First-principles data

B migration by the interstitial mechanism in TiSi [Pnma] (at the highest saddle for diffusion in three dimensions, B next to 3 Si and 2 Ti) was studied in r2SCAN, where its vibrational energy ħω of B in the fixed host (lower of two modes across the path) equals 87 meV and its vibrational energy ħω of B in the fixed host (higher of two modes across the path) equals 101 meV. C14 SrMg2 [P63/mmc] (r2SCAN structure) was studied in HSE06 + Boltzmann transport with a constant mean free path (remark: the same calculation in r2SCAN missed its lab check), where its ordinary weak-field Hall coefficient at 295 K (negative if electron-like) (field along a) equals 11.1 ×10⁻¹⁰ m³/C, its ordinary weak-field Hall coefficient at 295 K (negative if electron-like) (field along c) equals 2.54 ×10⁻¹⁰ m³/C and its ordinary weak-field Hall coefficient at 295 K (negative if electron-like) (averaged over directions) equals 8.28 ×10⁻¹⁰ m³/C. An O atom (bonded to 2 In and 1 Ga at 1.81 to 2.18 Å) in amorphous InGaZnO4 (cooled at 270 K/ps) (defect-free, quenched sample 8) was studied in r2SCAN with semicore states (remark: such values missed their lab check; a learned potential made the glass), where its quadrupole coupling C_Q of ¹⁷O equals 4.92 MHz. a Si dangling bond (backed by three Si) near the interface of SiO2 on Si0.75Ge0.25(001) strained to Si (0.8 Å into the Si0.75Ge0.25 from interface 2, total charge 0, reaction: Si• + HF → Si-F + H) was studied in r2SCAN+rVV10 + transition-state theory with a kT/h prefactor (remark: one path at one site in one model; the released atom ends up bonded, not free; not checked against measurements), where its log10 of the zero-point-corrected forward rate per second (at 125 °C) equals 2.1 and its log10 of the zero-point-corrected forward rate per second (at 400 °C) equals 6.7. Within a collision-limit estimate on r2SCAN-D4//PBE0-D3(BJ), the gas-phase reaction RuF6 → RuF5 + F (remark: not checked against measurements) is found to have a log10 of an upper bound on the high-pressure rate constant in s⁻¹ (200 °C) of -8.5, a log10 of an upper bound on the high-pressure rate constant in s⁻¹ (300 °C) of -4.0 and a log10 of an upper bound on the high-pressure rate constant in s⁻¹ (400 °C) of -0.8. interstitial O in a stack of monoclinic HfO2(010) between W(110) electrodes with 5.6 more O per nm² (3.5 Å inside the electrode from interface 1, 9.4×10¹³ per cm²) was studied in LAK (remark: one site in one model; includes a wider rearrangement of the stack; only its sign was checked against measurements), where its shift of the electron barrier (positive if the effective work function rises) equals 0.01 eV. the gas-phase reaction CH3N(CH3)CHCH2 → CH3N(CH2)CHCH2 + H was studied in r2SCAN+rVV10//PBE0-D3(BJ) (remark: not checked against measurements), where its reaction enthalpy at 298 K equals 356.6 kJ/mol. Within HSE06 ΔSCF on r2SCAN geometries, an oxygen monovacancy neighboring hydrogen at an interstitial site (V<sub>O</sub>–H<sub>i</sub>) in wurtzite beryllium oxide [P6<sub>3</sub>mc] (charge -1, atom: Be with 4 O at 1.60 to 1.65 Å, 3.1 Å from the defect) (remark: such values missed their lab check, which had only other elements) is found to have a core-level Be 1s binding-energy shift (relative to the perfect crystal) of -0.76 eV. The band of the C-C stretch of CH bonded to two C and Hf (mixed with the bend of CH bonded to two C and Hf; the 2nd highest in wavenumber of 3 such; 6 modes per cell) at the reacting site after the step N-H* + Hf(MeCp)2Me(OMe) → N-Hf(MeCp)2(OMe)* + CH4 on β-Si3N4(0001) with 6.0 NH2 and 6.0 NH per nm² (1.5 nm² cell) was studied in r2SCAN+rVV10 (remark: the product may have lower forms), where its mean length of the stretching bonds equals 1.414 Å, its Cartesian force constant between the bond's two atoms (along the bond) equals 29.3 eV/Å² and its share of the named motion in the band equals 52 %. Within transition-state theory on optB88-vdW//r2SCAN+rVV10 (no better than guessing on published processes), the initial uptake of MoOCl4 after the inhibitor acetic acid (100 Pa; a full layer wherever it stays) on bare (100) face of TiN vs. amorphous Al<sub>2</sub>O<sub>3</sub> with 7.2 OH per nm² (precursor pressure at the surface 10 Pa) (remark: r2SCAN+rVV10 missed its lab check on sticking probabilities; first steps on ideal surfaces, not a film's selectivity; one patch of a glass that a learned potential made; the limits are for a further step that takes 1 s or no time; the slab has a lower form; this approach missed its lab check on selectivity; uptake on TiN(100) is rough) is found to have a lower limit of log10 of the uptake rate on TiN(100) over that on Al2O3 (250 °C) of 15.3 and a upper limit of log10 of the uptake rate on TiN(100) over that on Al2O3 (250 °C) of 21.3. CHCHNH surface species on a NiSi<sub>2</sub>(111) slab with silicon termination was studied in rev-vdW-DF2, where its net Bader charge on the adsorbate equals -1.37 e, its work function change on adsorption (one adsorbate per 1.15 nm²) equals -0.44 eV and its highest harmonic wavenumber of the adsorbate equals 3444 cm-1. the gas-phase dissociative electron attachment e⁻ + GeMe3(NEtMe) → GeMe3 + NEtMe⁻ was studied in PBE0-D3(BJ)//ωB97X-D3(BJ) (remark: not checked against measurements), where its thermochemical threshold energy at 0 K equals 2.54 eV. Within transition-state theory on rev-vdW-DF2//r2SCAN+rVV10, the reaction O-H* + HfCp2Cl2 → O-Hf(C5H5)Cl2* + CpH (HfCp2Cl2 = dichlorobis(cyclopentadienyl)hafnium) on hydroxylated monoclinic ZrO2(-111), with 4.5 bridging OH per nm² (1.33 nm² cell, gas at 10 Pa) (remark: this method missed its lab check on sticking probabilities; a higher saddle may lie on the way; a lower path may exist; includes a rearrangement of the surface; other bonds change too; with estimated vibrations) is found to have a Arrhenius activation energy of the reaction from the adsorbed state (250 °C) of 1.12 eV and a log10 of the rate constant of the reaction from the adsorbed state in s⁻¹ (250 °C) of 1.5. a free-standing (110) slab of polar orthorhombic (Pca21) Hf<sub>0.5</sub>Zr<sub>0.5</sub>O<sub>2</sub> with 7 cation layers (polar axis: c, ordering: alternate Hf and Zr planes, adsorbates: none) was studied in r2SCAN+rVV10 (remark: not checked against measurements), where its mean bond length in cation layer 7 (counted from the face with the higher vacuum level) equals 2.069 Å. A Si atom (in C6H18N3Si; bonded to 3 N, and to Ir of the surface) of reacted SiH(NMe2)3 (split into C6H18N3Si (on Ir) and H (on Ir)) on bare Ir(111) (coverage 0.98 per nm²) was studied in RPBE ΔSCF on r2SCAN+rVV10 geometries (remark: its lab check passed, but had no case like this; other products may be lower), where its core-level Si 2p3/2 binding energy (from the Fermi level, calibrated to one measured line) equals 100.92 eV. Within rev-vdW-DF2, Ru(CH2CHCH2)2 adsorbed on Ru(0001) (remark: this method missed its lab check) is found to have a formation energy (against Ru(s), CH4(g) and H2(g)) of 4.78 eV. Within LAK + Boltzmann transport with a constant mean free path, Chevrel phase InMo<sub>6</sub>S<sub>8</sub> (r2SCAN-relaxed structure) (remark: the same calculation in r2SCAN missed its lab check; the mean Hall coefficient's sign depends on the scattering that is assumed) is found to have an ordinary weak-field Hall coefficient at 295 K (negative if electron-like) (field along a) of 3.76 ×10⁻¹⁰ m³/C, an ordinary weak-field Hall coefficient at 295 K (negative if electron-like) (field along c) of 15.7 ×10⁻¹⁰ m³/C and an ordinary weak-field Hall coefficient at 295 K (negative if electron-like) (averaged over directions) of 7.75 ×10⁻¹⁰ m³/C. Al(C2H5) adsorbed on Al/Sc-terminated Al3Sc(111) was studied in RPBE//rev-vdW-DF2 (remark: the same calculation in rev-vdW-DF2 missed its lab check), where its formation energy (against Al(s), CH4(g) and H2(g)) equals 1.22 eV. near-interfacial H_i defect in an a-Al<sub>2</sub>O<sub>3</sub>/a-InGaZn<sub>4</sub>O<sub>7</sub> stack (site in a-Al<sub>2</sub>O<sub>3</sub> at 1.5 Å from interface no. 2, bound to 1 O in the +1 state and to 2 Al in the -1 state) was studied in HSE06 (remark: one site in one model; shallow levels aren't counted; its depth differs with its charge), where its stable charge across the gap of amorphous InGaZn4O7 equals 1 e. (cyclopentadienyl)tris(dimethylamido)hafnium adsorbed on a full inhibitor layer of (dimethylamino)trimethylsilane (bound by SiMe3(NMe2) → SiC5H14N* + ½ H2; 2.0 per nm²) on clean (110) surface of tungsten (surface cell area 1.48 nm², p = 10 Pa) was studied in transition-state theory on r2SCAN+rVV10 (remark: not checked against measurements; with estimated vibrations), where its log10 of the equilibrium fractional coverage by the intact molecule, ignoring reactions (250 °C) equals -9.5. Within PBE0-D3(BJ)//ωB97X-D3(BJ), the gas-phase dissociative electron attachment e⁻ + MgFCl → MgCl⁻ + F (remark: not checked against measurements) is found to have a thermochemical threshold energy at 0 K of 4.21 eV. the gas-phase dissociative electron attachment e⁻ + Co(tmeda) → Co⁻ + tmeda (tmeda: tetramethylethylenediamine) was studied in r2SCAN-D4//ωB97X-D3(BJ) (remark: not checked against measurements; a ground state's spin is unsure), where its thermochemical threshold energy at 0 K equals 0.27 eV. the gas-phase DEA reaction SiHFBrI + e⁻ → SiFBrI + H⁻ was studied in CCSD(T)//ωB97X-D3(BJ) (remark: not checked against measurements), where its thermochemical threshold energy at 0 K equals 3.11 eV. the carbon-depositing step CH<sub>2</sub>C* → CH<sub>2</sub>* + C* on the (111) face of nickel was studied in RPBE//rev-vdW-DF2, where its activation barrier from the adsorbed reactant equals 1.76 eV.